Calculated properties

1. 3C-SiC, (110)-oriented surface, slab thickness 9.3 Å, H-passivated: RPBE electron affinity χ 2.84 eV
2. InAlO₃ (R3c), (112̄0)-oriented surface, thickness t = 7.8 Å: PBE electron affinity χ 4.81 eV
3. sinoite (Si₂N₂O), (010)-oriented surface, thickness t = 8.3 Å: PBE electron affinity χ 3.33 eV
4. ZrTiO4 (I-4m2), (100) surface, 3.9 Å film: HSEsol electron affinity χ 3.16 eV
5. Al₅NP₄ (Imm2), (100)-oriented surface, thickness t = 7.5 Å: PBE+D3(BJ) electron affinity χ 4.15 eV
6. In₃P₂As (I4̄m2), (100)-oriented surface, thickness t = 6.4 Å: PBE+D3(BJ) electron affinity χ 4.45 eV
7. MgCd₂ZnS₂O₂ (Amm2), (110)-oriented surface, thickness t = 7.0 Å: PBE electron affinity χ 4.16 eV
8. rock salt LiCl, (001)-oriented surface, thickness t = 10.2 Å: LAK electron affinity χ 0.77 eV
9. NbNO (I4₁md), (110)-oriented surface, thickness t = 5.6 Å: HSE06@PBE electron affinity χ 3.84 eV
10. InGaN₂ (R3m), (112̄0)-oriented surface, thickness t = 5.1 Å: HSE06@PBE electron affinity χ 4.54 eV
11. scheelite LaNbO₄, (001)-oriented surface, thickness t = 8.8 Å: rev-vdW-DF2 electron affinity χ 3.21 eV
12. CdHgSTe (P3m1), (112̄0)-oriented surface, thickness t = 6.5 Å: LDA electron affinity χ 4.39 eV
13. MgZnO₂ (R3m), (112̄0)-oriented surface, thickness t = 4.9 Å: PBE0@PBE electron affinity χ 2.79 eV
14. stranskiite (CuZn₂As₂O₈), (001)-oriented surface, thickness t = 6.3 Å: PBEsol electron affinity χ 6.47 eV
15. Al₂PAs (R3m), (112̄0)-oriented surface, thickness t = 7.9 Å: LDA electron affinity χ 4.40 eV
16. InGaSe₂ (P6₃mc), 2D form, 2 ML: LDA (remark: doubtful) electron affinity χ 5.11 eV
17. Mg₃F₂Br₄ (I4/mmm), (100)-oriented surface, thickness t = 7.7 Å: WC electron affinity χ 3.07 eV
18. HgZnSe2 (R3m), (11-20) surface, 10.4 Å film: WC electron affinity χ 4.66 eV
19. W2SSe3 (C2/m), sheet, 1 layer: HSE06@PBE (remark: doubtful) electron affinity χ 3.05 eV
20. InBNP (P3m1), (112̄0)-oriented surface, thickness t = 10.1 Å: PW91 electron affinity χ 4.22 eV
21. GaAl3PSb3 (Cm), (010) surface, 10.6 Å film: PW91 electron affinity χ 4.21 eV
22. AlSb, (110) film, about 9 Å thick: PBE electron affinity χ 4.08 eV
23. MgCdSe2 (P63mc), (10-10) surface, 11.2 Å film: PBE electron affinity χ 4.55 eV
24. 1T-PtSSe, 2D form, 2 ML: PBE+D3(BJ) (remark: doubtful) electron affinity χ 5.32 eV